Calculated properties

With DFT-r2SCAN, we obtain for the (100) facet of Al$_{2}$As$_{2}$InSb (Imm2) (10.5 Å film) a ⟨d$_{NN}$⟩ of 2.514 Å, a vertical distance between the film's topmost and bottommost nuclei of 9.394 Å and a separation of the closest pair of atoms of 2.410 Å.

With DFT-PBEsol, we obtain for the (001) facet of zirconium dioxide (Pnma) (9.7 Å film) a ⟨d$_{NN}$⟩ of 1.990 Å, a vertical distance between the film's topmost and bottommost nuclei of 8.168 Å and a separation of the closest pair of atoms of 1.938 Å.

Calculations on the (100) facet of NbO$_{4}$Ti (I$\bar{4}$m2) (5.9 Å film) with DFT-PBEsol yield a ⟨d$_{NN}$⟩ of 1.899 Å, a vertical distance between the film's topmost and bottommost nuclei of 4.770 Å and a separation of the closest pair of atoms of 1.799 Å.

Calculations on a film with its surfaces parallel to the (100) planes of titanium monosilicide (about 7 Å thick, with Zr for the outermost Ti) with DFT-PBE yield a ⟨d$_{NN}$⟩ of 2.682 Å, a vertical height h between the lowest and highest atoms of 5.833 Å and a nearest-neighbour distance from a substitution site to the rest of the slab of 2.748 Å.

Calculations on the (001) facet of ordered SrHf$_{0.5}$Zr$_{0.5}$O$_{3}$ (P2$_{1}$/c) (11.7 Å film) with DFT-PBE yield a ⟨d$_{NN}$⟩ of 2.122 Å, a vertical distance between the film's topmost and bottommost nuclei of 10.68 Å and a separation of the closest pair of atoms of 1.921 Å.

Calculations on the (010) facet of ordered InP$_{0.5}$As$_{0.25}$Sb$_{0.25}$ (Cm) (8.7 Å film) with DFT-PBE yield a ⟨d$_{NN}$⟩ of 2.610 Å, a vertical distance between the film's topmost and bottommost nuclei of 7.650 Å and a separation of the closest pair of atoms of 2.542 Å.

With DFT-PBEsol, we obtain for the (11$\bar{2}$0) facet of ordered AlP$_{0.5}$As$_{0.25}$Sb$_{0.25}$ (R3m) (6.0 Å film) a ⟨d$_{NN}$⟩ of 2.397 Å, a vertical distance between the film's topmost and bottommost nuclei of 4.967 Å and a separation of the closest pair of atoms of 2.322 Å.

Calculations on the (11-20) surface of Cd2AsCl (P3m1) (8.8 Å film) with DFT-PBEsol yield a ⟨d$_{NN}$⟩ of 2.554 Å, a vertical distance between the film's topmost and bottommost nuclei of 7.785 Å and a separation of the closest pair of atoms of 2.504 Å.

With PBE+D3(BJ), we obtain for a two-dimensional crystal of ordered NiSe$_{0.5}$Te$_{0.5}$ (R3m) (2 layers) a ⟨d$_{NN}$⟩ of 2.369 Å, a vertical height h between the lowest and highest atoms of 9.760 Å and an average interlayer spacing of 6.216 Å.

With PBE+D3(BJ), we obtain for a two-dimensional crystal of Bi$_{3}$SbTe$_{6}$ (Pm) (1 layer) a ⟨d$_{NN}$⟩ of 3.051 Å, a vertical height h between the lowest and highest atoms of 7.554 Å, a length of lattice vector a of 4.311 Å and a lattice constant b of 7.482 Å.

With DFT-PBEsol, we obtain for the (010) facet of baddeleyite-type hafnia (10.3 Å film) a ⟨d$_{NN}$⟩ of 2.018 Å, a vertical distance between the film's topmost and bottommost nuclei of 9.309 Å and a separation of the closest pair of atoms of 1.904 Å.

Calculations on the (010) facet of ordered W$_{0.6}$Mo$_{0.4}$ (Fmmm) (9.0 Å film) with DFT-PBE yield a ⟨d$_{NN}$⟩ of 2.688 Å, a vertical distance between the film's topmost and bottommost nuclei of 6.609 Å and a separation of the closest pair of atoms of 2.684 Å.

Calculations on the (11$\bar{2}$0) facet of N$_{2}$RuZr (R$\bar{3}$m) (6.6 Å film) with DFT-PBE yield a ⟨d$_{NN}$⟩ of 2.118 Å, a vertical distance between the film's topmost and bottommost nuclei of 4.937 Å and a separation of the closest pair of atoms of 2.100 Å.

Calculations on the (100) facet of B$_{2}$FeW$_{2}$ (Immm) (6.3 Å film) with DFT-PBE (remark: doubtful) yield a ⟨d$_{NN}$⟩ of 2.049 Å, a vertical distance between the film's topmost and bottommost nuclei of 4.831 Å and a separation of the closest pair of atoms of 1.746 Å.

With DFT-PBEsol, we obtain for the (11-20) surface of PbCdSSe (R3m) (8.3 Å film) a ⟨d$_{NN}$⟩ of 2.592 Å, a vertical distance between the film's topmost and bottommost nuclei of 6.762 Å and a separation of the closest pair of atoms of 2.465 Å.

Calculations on the (0001) facet of hcp zinc (P6$_{3}$/mmc) (12.3 Å film) with DFT-PBE yield a ⟨d$_{NN}$⟩ of 2.656 Å, a vertical distance between the film's topmost and bottommost nuclei of 9.599 Å and a separation of the closest pair of atoms of 2.656 Å.

With DFT-PBEsol, we obtain for a two-dimensional crystal of ordered Al$_{0.625}$Ga$_{0.375}$Te$_{0.5}$Se$_{0.5}$ a ⟨d$_{NN}$⟩ of 2.519 Å, a vertical height h between the lowest and highest atoms of 4.976 Å, a length of lattice vector a of 7.795 Å, a lattice constant b of 13.51 Å, an avg. distance from Ga to its 4 NNs of 2.580 Å and an avg. distance from Al to its 4 NNs of 2.532 Å.

Calculations on the (10$\bar{1}$0) facet of β-potassium bismuth sulfide (4.8 Å film) with DFT-r2SCAN yield a ⟨d$_{NN}$⟩ of 2.667 Å, a vertical distance between the film's topmost and bottommost nuclei of 4.441 Å and a separation of the closest pair of atoms of 2.436 Å.

With rev-vdW-DF2, we obtain for a sheet of CdI2-type FeBr2 (P-3m1) (2 layers) a ⟨d$_{NN}$⟩ of 2.602 Å, a vertical height h between the lowest and highest atoms of 9.245 Å and an average interlayer spacing of 6.226 Å.

With DFT-PBEsol, we obtain for the (11$\bar{2}$0) facet of AgCuGa$_{2}$O$_{4}$ (P$\bar{6}$m2) (6.0 Å film) a ⟨d$_{NN}$⟩ of 1.885 Å, a vertical distance between the film's topmost and bottommost nuclei of 4.669 Å and a separation of the closest pair of atoms of 1.830 Å.

Calculations on the (11-20) surface of AlBAs2 (R3m) (7.4 Å film) with DFT-PBE yield a ⟨d$_{NN}$⟩ of 2.165 Å, a vertical distance between the film's topmost and bottommost nuclei of 6.585 Å and a separation of the closest pair of atoms of 2.061 Å.

Calculations on the (100) surface of Hg5Se2Te3 (Imm2) (4.6 Å film) with DFT-PBE yield a ⟨d$_{NN}$⟩ of 2.691 Å, a vertical distance between the film's topmost and bottommost nuclei of 3.245 Å and a separation of the closest pair of atoms of 2.631 Å.

With DFT-PBE, we obtain for the (110) facet of B2 nickel monoaluminide (Pm$\bar{3}$m) (14.3 Å film) a ⟨d$_{NN}$⟩ of 2.478 Å, a vertical distance between the film's topmost and bottommost nuclei of 12.45 Å and a separation of the closest pair of atoms of 2.422 Å.

With DFT-PBEsol, we obtain for the (110) facet of B2 CoFe (11.9 Å film) a ⟨d$_{NN}$⟩ of 2.391 Å, a vertical distance between the film's topmost and bottommost nuclei of 9.955 Å and a separation of the closest pair of atoms of 2.326 Å.

With DFT-PBE, we obtain for the (110) facet of ordered Sc$_{0.5}$Al$_{0.5}$N (P4/mmm) (4.3 Å film) a ⟨d$_{NN}$⟩ of 2.053 Å, a vertical distance between the film's topmost and bottommost nuclei of 2.272 Å and a separation of the closest pair of atoms of 1.942 Å.

Calculations on the (100) facet of β-tin (I4$_{1}$/amd) (14.8 Å film) with DFT-PBE yield a ⟨d$_{NN}$⟩ of 3.060 Å, a vertical distance between the film's topmost and bottommost nuclei of 12.04 Å and a separation of the closest pair of atoms of 3.059 Å.

Calculations on a two-dimensional crystal of ordered InSe$_{0.5}$S$_{0.5}$ (P6$_{3}$mc) (3 layers) with r²SCAN+D3(BJ) yield a ⟨d$_{NN}$⟩ of 2.582 Å, a vertical height h between the lowest and highest atoms of 21.89 Å and an average interlayer spacing of 8.333 Å.

With DFT-PBE, we obtain for the (11$\bar{2}$0) facet of AlCNW (P3m1) (9.4 Å film) a ⟨d$_{NN}$⟩ of 1.932 Å, a vertical distance between the film's topmost and bottommost nuclei of 8.095 Å and a separation of the closest pair of atoms of 1.837 Å.

With DFT-PBEsol, we obtain for the (100) facet of rutile iridium dioxide (11.2 Å film) a ⟨d$_{NN}$⟩ of 1.952 Å, a vertical distance between the film's topmost and bottommost nuclei of 10.88 Å and a separation of the closest pair of atoms of 1.940 Å.

With PBE+D3(BJ), we obtain for a two-dimensional crystal of antimony triselenide (Pnma) (3 layers) a ⟨d$_{NN}$⟩ of 2.681 Å, a vertical height h between the lowest and highest atoms of 17.07 Å and an average interlayer spacing of 5.916 Å.

Calculations on a two-dimensional crystal of ordered SnPtS$_{1.5}$Se$_{2.5}$ (Pm) (1 layer) with rVV10 yield a ⟨d$_{NN}$⟩ of 2.541 Å, a vertical height h between the lowest and highest atoms of 3.341 Å, a length of lattice vector a of 3.772 Å and a lattice constant b of 12.96 Å.

With DFT-PBE, we obtain for the (10$\bar{1}$0) facet of tantalum mononitride (P6$_{3}$/mmc) (10.1 Å film) a ⟨d$_{NN}$⟩ of 2.174 Å, a vertical distance between the film's topmost and bottommost nuclei of 8.959 Å and a separation of the closest pair of atoms of 2.135 Å.